Crystal	Symmetry	System	Method	Remark	Energy difference ΔE with respect to the P63mc phase [meV/atom]
2H-silicon carbide	P6₃mc	wurtzite starting geometry	DFT-r2SCAN	-	4.18
tin(IV) sulfide	I4̄2d	-	r2SCAN+D3(BJ)	-	100.3
tin carbide	P3m1	-	r2SCAN+rVV10	-	0.20
delta1-molybdenum mononitride	-	-	DFT-PBE	doubtful: it includes the strain energy of another functional's geometry	97.64
wurtzite zinc sulphide	P6₃mc	wurtzite starting geometry	DFT (LDA)	doubtful: it includes the strain energy of another functional's geometry	2.60
tungsten mononitride	P6₃mc	wurtzite starting geometry	RPBE	doubtful: it includes the strain energy of another functional's geometry	85.31
zinc-blende germanium carbide	-	-	DFT-r2SCAN	-	-0.99
B2 silver(I) iodide	-	-	DFT (LDA)	doubtful: it includes the strain energy of another functional's geometry	409.1